DFT results

- monoclinic Sr<sub>3</sub>Zn<sub>3</sub>Al(20-1) [C2/m], Sr termination above 2 Sr: r²SCAN isotropic surface stress f (tensile positive) 0.7 N/m